Computed values

orthorhombic TaMnBa₂O₆ (space group Pnma) by HSE06 hybrid DFT → calculated smallest direct band-gap energy Eg,dir 3.01 eV, calculated energy gap including spin-orbit interaction 2.75 eV
monoclinic PaTlBr₆ (space group C2/m) by r²SCAN+rVV10 → 6s orbital population per Tl atom (occupied states) 2.0, band center ε_6s − E_VBM of occupied Tl states -3.22 eV, 6p orbital population per Tl atom (occupied states) 0.7, 6d orbital population per Pa atom (occupied states) 2.6, 5f orbital population per Pa atom (occupied states) 1.6, band center ε_5f − E_VBM of occupied Pa states -1.00 eV
cubic SnRhFeHf (space group F-43m) by r2SCAN meta-GGA → rigidity modulus 74.6 GPa, modulus of elasticity in tension 195 GPa, Poisson's coefficient ν 0.31, crystal density 11.7 g cm⁻³, bulk modulus B 167 GPa, Ranganathan–Ostoja-Starzewski anisotropy index 0.34
monoclinic Al₂Sr₃N₄ (space group C2/c) by r2SCAN meta-GGA → rigidity modulus 57.4 GPa, modulus of elasticity in tension 145 GPa, Poisson's coefficient ν 0.26, crystal density 4.52 g cm⁻³, bulk modulus B 101 GPa, Ranganathan–Ostoja-Starzewski anisotropy index 0.61 [lab value: Al2Sr3N4 (orthorhombic): density = 4.38 g/cm³ (single crystal, calculated from lattice parameters)]